Calculated properties

formula & system & theory & remark & ¹⁷O C_Q [MHz] & electric field gradient asymmetry parameter \\
\hline
low-density amorphous structure of InGaZnO$_4$ at 5.53 grams per cubic centimetre & O atom (bonded to 1 In, 1 Ga and 1 Zn; 3.45 Å from the defect) at interstitial H (charge -1; as a hydroxyl; nearest metals In at 2.5 Å, Ga at 2.5 Å, Ga at 2.6 Å, Zn at 2.6 Å and In at 3.1 Å) & DFT-r2SCAN & such values missed their lab check; a learned potential made the glass; metals trap two of the electrons, and in HSE06 such forms are almost never as stable as charge +1; includes a lasting rearrangement of the glass & 4.26 & 0.87 \\